DFT results

vdW-DF2 predicts that the N2 adsorption complex on clean Co(0001) (molecular adsorbate, areal density 1.19 nm⁻²) has a shortest N_ads–Co_surf bond distance of 1.89 angstrom.